HSE06 predicts that F on O's site in amorphous InGaZnO4 of low density (5.24 g/cm³) (at an O site originally bonded to Ga at 1.86 Å, Ga at 1.90 Å, Zn at 2.03 Å, Zn at 2.27 Å) (remark: a learned potential made the glass; not checked against measurements; one site in one model; one of its charges may have a lower form; the ion has left its site, so it's more like an interstitial near a neutral vacancy; includes a lasting rearrangement of the glass) has a transition level below conduction band (+1/-1) of -0.42 eV. HSE06 predicts that fluorine substituting for oxygen in amorphous indium zinc oxide with In:Zn = 1:2 (in place of an O atom that was bonded to two Zn (1.96, 2.03 Å) and two In (2.06, 2.46 Å)) (remark: a learned potential made the glass; not checked against measurements; one site in one model; one of its charges may have a lower form) has a transition level below conduction band (+1/-1) of -0.91 eV. DD-PBE0 predicts that an interstitial O2 molecule in amorphous Ga-Zn oxide (Ga:Zn = 1:2) (at a site beside a void where it rests at charge 0 as a triplet O2 molecule, with O bonded to Zn at 2.46 Å, and O bonded to Zn at 2.36 Å) (remark: a learned potential made the glass; not checked against measurements, and a related check on crystals missed; one site in one model) has a transition level below conduction band (0/-2) of 1.45 eV, a transition level below conduction band (0/-1) of 1.72 eV and a transition level below conduction band (-1/-2) of 1.17 eV. r2SCAN predicts that an interstitial O2 molecule in amorphous In-Ga-Zn oxide (In:Ga:Zn = 1:4:1) (at a site beside a void where it rests at charge 0 as a triplet O2 molecule, with O bonded to no metal, and O bonded to In at 2.50 Å) (remark: a learned potential made the glass; not checked against measurements, and a related check on crystals missed; one site in one model) has a transition level below conduction band (0/-2) of 0.63 eV, a transition level below conduction band (0/-1) of 0.73 eV and a transition level below conduction band (-1/-2) of 0.54 eV. HSE06 (relaxed in HSE06) predicts that N on O's site in amorphous Ga-Zn oxide (Ga:Zn = 5:1) (at an O site originally bonded to Ga at 1.81 Å, Ga at 1.92 Å, Zn at 2.02 Å) (remark: a learned potential made the glass; not checked against measurements, and a related check on crystals missed; one site in one model) has a transition level below conduction band (+1/0) of 1.56 eV, a transition level below conduction band (0/-1) of 1.54 eV, a transition level above valence band (+1/-1) of 1.86 eV, a transition level above valence band (+1/0) of 1.85 eV and a transition level above valence band (0/-1) of 1.86 eV. DD-PBE0 gives interstitial H in amorphous In2O3 (in cells of 150 atoms) (average of all samples) (remark: a learned potential made the glass; not checked against measurements) a transition level below conduction band (+1/-1, between each charge's most stable site, counting only the hydride at -1) of -1.26 eV. HISS predicts that oxygen vacancy in amorphous indium–gallium–zinc oxide (In:Ga:Zn atomic ratio 3:1:1) (sample #7, 168 atoms) (remark: a learned potential made the glass; not checked against measurements) has a transition level below conduction band (+2/0, between each charge's most stable site) of -0.23 eV. DD-PBE0 predicts that amorphous indium gallium oxide (In:Ga = 1:5 in atomic ratio) with interstitial oxygen (site where the 0 charge state forms a peroxide anion, each O coordinated to two Ga, at 2.00 and 2.09 Å for one O and 1.87 and 1.99 Å for the other) (remark: a learned potential made the glass; not checked against measurements, and a related check on crystals missed; a single hole may be bound too weakly; one site in one model; includes a lasting rearrangement of the glass) has a transition level below conduction band (0/-1) of 1.24 eV and a transition level above valence band (0/-1) of 3.15 eV. HSE06 (relaxed in HSE06) predicts that interstitial H in amorphous In-W-Zn oxide (In:W:Zn = 3:1:2) (155-atom sample no. 4) (remark: a learned potential made the glass; not checked against measurements; the RPA puts such levels lower in energy) has a transition level below conduction band (+1/-1, between each charge's most stable site, counting only the hydride at -1) of -0.54 eV and a transition level below conduction band (+1/-1, between each charge's most stable site) of -0.06 eV. DD-RSH-CAM predicts that Gd substituting for Mo (Gd_Mo) in molybdenite (MoS2) [P63/mmc] (remark: not converged with the cell's size; this method missed its lab check; 4f levels left out) has a transition level below conduction band (-1/-2) of 0.53 eV. r2SCAN predicts that interstitial O in amorphous In-Ga-Zn oxide (In:Ga:Zn = 4:2:3) (at a site where it rests at charge 0 as a peroxide ion, with O bonded to In at 2.14 Å, In at 2.25 Å, In at 2.34 Å, and O bonded to In at 2.15 Å) (remark: a learned potential made the glass; not checked against measurements, and a related check on crystals missed; the RPA puts such levels lower in energy; one site in one model; includes a lasting rearrangement of the glass) has a transition level below conduction band (0/-2) of 0.44 eV. HSE06 (relaxed in HSE06) predicts that O interstitial in amorphous In-Ga-Zn-O (In:Ga:Zn = 2:1:2) (at a site where it rests at charge 0 as a peroxide ion, with O bonded to Ga at 1.97 Å, In at 2.24 Å, and O bonded to Zn at 1.98 Å, Zn at 2.00 Å, Zn at 2.43 Å) (remark: a learned potential made the glass; not checked against measurements, and a related check on crystals missed; the RPA puts such levels lower in energy; one site in one model; a lower form exists; includes a lasting rearrangement of the glass) has a transition level below conduction band (0/-2) of 0.85 eV.